DFT results

amorphous InGaZnO₄, Ga atom (bonded to 4 O; 2.61 Å from the defect) at an O vacancy (charge +2; the missing O was bonded to 1 In and 2 Ga; nearest metals In at 2.1 Å, Ga at 2.6 Å, Ga at 2.7 Å, Ga at 2.8 Å and Zn at 3.0 Å) | LAK on r2SCAN geometries (remark: such values missed their lab check; a learned potential made the glass; includes a lasting rearrangement of the glass) | ⁷¹Ga quadrupolar coupling constant C_Q: 12.3 MHz
vacancy-compensated Ge-doped rocksalt Al₀.₆₇Sc₀.₃₃N (Ge on 18.8% and vacancies on 6.25% of all cation sites), unstressed, disorder represented by a single Al₂₀Sc₁₆Ge₉N₄₈ quasirandom cell | HSE06 on r2SCAN+rVV10 geometries (remark: not checked against measurements) | ΔE_v relative to wurtzite (anion alignment): 0.24 eV | shift of the conduction band minimum from its wurtzite-phase value, referenced to the anions: -0.84 eV